DFT results

## LiBaUTe3 in Cmcm
HSE06 hybrid DFT results
theoretical minimum direct band gap: 0.51 eV